Simulation summary

Formula; Symmetry; System; Functional; Remark; Result
tetragonal barium titanium oxide; P4mm, no. 99; As incorporated on the Ti sublattice, with the pure elements as reservoirs; r2SCAN with HSE06 band edges; "the perfect host is probably unstable at 0 K; not checked against measurements"; "defect formation energy with EF halfway between the VBM and CBM 6.11 eV; most stable charge state with the Fermi level at midgap 1 e"
beta-carborundum; -; Mn interstitial, with the pure elements as reservoirs; rev-vdW-DF2 with HSE06 band edges; "a lower state may be missing; not checked against measurements"; "defect formation energy with EF halfway between the VBM and CBM 4.37 eV; most stable charge state with the Fermi level at midgap 1 e"
MgO; Fm-3m; Ti on Mg's site, with the pure elements as reservoirs; HSE; "a hybrid suits this metal reservoir poorly; not checked against measurements"; "defect formation energy with EF halfway between the VBM and CBM -0.41 eV; most stable charge state with the Fermi level at midgap 1 e; defect formation energy ΔHD,q (q = +2, EF = EV) -6.74 eV; defect formation energy ΔHD,q (q = +1, EF = EV) -3.68 eV; defect formation energy ΔHD,q (q = 0, EF = EV) 1.25 eV"
cubic boron monoarsenide; F-43m, no. 216; Sb incorporated on the As sublattice, with the pure elements as reservoirs; HSE; not checked against measurements; "defect formation energy with EF halfway between the VBM and CBM 1.24 eV; most stable charge state with the Fermi level at midgap 0.00 e; defect formation energy ΔHD,q (q = 0, EF = EV) 1.24 eV"
gamma-indium(II) selenide; -; W interstitial, with the pure elements as reservoirs; rev-vdW-DF2 with HSE06 band edges; "a lower state may be missing; not checked against measurements"; "defect formation energy with EF halfway between the VBM and CBM 4.14 eV; most stable charge state with the Fermi level at midgap 0.00 e"
ordered Hf0.5Zr0.5O2; Cmmm, no. 65; As incorporated on the O sublattice, on the 4g site with 1 Hf + 2 Zr neighbours at a mean 2.10 Å, with the pure elements as reservoirs; r2SCAN with HSE06 band edges; not checked against measurements; "defect formation energy with EF halfway between the VBM and CBM 7.38 eV; most stable charge state with the Fermi level at midgap 3 e"
ZnInGaO4; R3m; Mg on Zn's site, with the pure elements as reservoirs; r2SCAN with HSE06 band edges; not checked against measurements; "defect formation energy with EF halfway between the VBM and CBM -2.61 eV; most stable charge state with the Fermi level at midgap 0.00 e"
tetraboron carbide (B4C); Cm, no. 8; Ni interstitial, with the pure elements as reservoirs; HSE; "a lower state may be missing; a hybrid suits this metal reservoir poorly; not checked against measurements"; "defect formation energy with EF halfway between the VBM and CBM 2.48 eV; most stable charge state with the Fermi level at midgap 0.00 e; defect formation energy ΔHD,q (q = +2, EF = EV) 1.16 eV; defect formation energy ΔHD,q (q = +1, EF = EV) 1.27 eV; defect formation energy ΔHD,q (q = 0, EF = EV) 2.48 eV; defect formation energy ΔHD,q (q = -2, EF = EV) 9.84 eV"
GeAsSe; Pnna, no. 52; Al interstitial, with the pure elements as reservoirs; r2SCAN+rVV10 with HSE06 band edges; "a lower state may be missing; not checked against measurements"; "defect formation energy with EF halfway between the VBM and CBM 1.45 eV; most stable charge state with the Fermi level at midgap 1 e"
α-GeSe; Pnma; interstitial Cr, with the pure elements as reservoirs; HSE; "a lower state may be missing; a hybrid suits this metal reservoir poorly; not checked against measurements"; "defect formation energy with EF halfway between the VBM and CBM 0.78 eV; most stable charge state with the Fermi level at midgap 1 e; defect formation energy ΔHD,q (q = +2, EF = EV) -0.49 eV; defect formation energy ΔHD,q (q = +1, EF = EV) 0.10 eV; defect formation energy ΔHD,q (q = 0, EF = EV) 1.25 eV"
A-type lanthanum(III) oxide; -; F interstitial, with the pure elements as reservoirs; r2SCAN with HSE06 band edges; "a lower state may be missing; not checked against measurements"; "defect formation energy with EF halfway between the VBM and CBM -3.45 eV; most stable charge state with the Fermi level at midgap -1 e"
cubic indium(III) arsenide; F-43m, no. 216; P incorporated on the As sublattice, with the pure elements as reservoirs; rev-vdW-DF2 with HSE06 band edges; not checked against measurements; "defect formation energy with EF halfway between the VBM and CBM -0.01 eV; most stable charge state with the Fermi level at midgap 0.00 e"
Pb2ZrTiO6; R3m; interstitial Cu, with the pure elements as reservoirs; rev-vdW-DF2 with HSE06 band edges; "a lower state may be missing; not checked against measurements"; "defect formation energy with EF halfway between the VBM and CBM 1.70 eV; most stable charge state with the Fermi level at midgap 1 e"
α-aluminium oxide; R-3c, no. 167; Mo interstitial, with the pure elements as reservoirs; r2SCAN with HSE06 band edges; "a lower state may be missing; an unsure finite-size correction; the guest may have taken a host atom's site; not checked against measurements"; "defect formation energy with EF halfway between the VBM and CBM 8.31 eV; most stable charge state with the Fermi level at midgap 3 e"
YAl3N4; Cm, no. 8; Cu incorporated on the Al sublattice, an ordered alloy, on the 2a site with 4 N neighbours at a mean 1.96 Å, with the pure elements as reservoirs; r2SCAN with HSE06 band edges; not checked against measurements; "defect formation energy with EF halfway between the VBM and CBM 4.67 eV; most stable charge state with the Fermi level at midgap -1 e"
cubic yttrium(III) oxide; Ia-3, no. 206; Pd incorporated on the Y sublattice, on the 8a site with 6 O neighbours at a mean 2.28 Å, with the pure elements as reservoirs; rev-vdW-DF2 with HSE06 band edges; not checked against measurements; "defect formation energy with EF halfway between the VBM and CBM 9.30 eV; most stable charge state with the Fermi level at midgap 0.00 e"
rhombohedral germanium monotelluride; -; Zn incorporated on the Ge sublattice, with the pure elements as reservoirs; r2SCAN+rVV10 with HSE06 band edges; not checked against measurements; "defect formation energy with EF halfway between the VBM and CBM -0.39 eV; most stable charge state with the Fermi level at midgap 0.00 e"
hexagonal germanium oxide; -; B incorporated on the O sublattice, with the pure elements as reservoirs; r2SCAN with HSE06 band edges; not checked against measurements; "defect formation energy with EF halfway between the VBM and CBM 3.06 eV; most stable charge state with the Fermi level at midgap 1 e"
zinc-blende gallium(III) arsenide; F-43m, no. 216; Ni interstitial, with the pure elements as reservoirs; r2SCAN with HSE06 band edges; "a lower state may be missing; not checked against measurements"; "defect formation energy with EF halfway between the VBM and CBM 1.64 eV; most stable charge state with the Fermi level at midgap 0.00 e"
rhombohedral antimony tritelluride; -; B incorporated on the Te sublattice, on the 6c site with 3 Sb neighbours at a mean 3.00 Å, with the pure elements as reservoirs; rev-vdW-DF2 with HSE06 band edges; "an unsure finite-size correction; not checked against measurements"; "defect formation energy with EF halfway between the VBM and CBM 2.85 eV; most stable charge state with the Fermi level at midgap -2 e"
zirconium oxide (ZrO2); P42/nmc, no. 137; Pd incorporated on the Zr sublattice, with the pure elements as reservoirs; rev-vdW-DF2 with HSE06 band edges; not checked against measurements; "defect formation energy with EF halfway between the VBM and CBM 10.47 eV; most stable charge state with the Fermi level at midgap -2 e"
BN; F-43m; interstitial O, with the pure elements as reservoirs; r2SCAN with HSE06 band edges; "a lower state may be missing; not checked against measurements"; "defect formation energy with EF halfway between the VBM and CBM 6.56 eV; most stable charge state with the Fermi level at midgap 0.00 e"
polar orthorhombic hafnium dioxide; Pca21, no. 29; W incorporated on the Hf sublattice, with the pure elements as reservoirs; HSE; "a hybrid suits this metal reservoir poorly; not checked against measurements"; "defect formation energy with EF halfway between the VBM and CBM 5.81 eV; most stable charge state with the Fermi level at midgap 1 e; defect formation energy ΔHD,q (q = +2, EF = EV) -0.20 eV; defect formation energy ΔHD,q (q = +1, EF = EV) 2.77 eV; defect formation energy ΔHD,q (q = 0, EF = EV) 6.21 eV; defect formation energy ΔHD,q (q = -1, EF = EV) 11.05 eV"
macedonite (lead titanium oxide); -; Fe incorporated on the Ti sublattice, with the pure elements as reservoirs; rev-vdW-DF2 with HSE06 band edges; not checked against measurements; "defect formation energy with EF halfway between the VBM and CBM 5.59 eV; most stable charge state with the Fermi level at midgap -1 e"